First-principles data

When tetragonal SrInN(100) surface (P4/nmm, No. 129) (t_film = 5.8 Å) is calculated with vdW-DF2, the VBM depth below vacuum is 3.3 eV.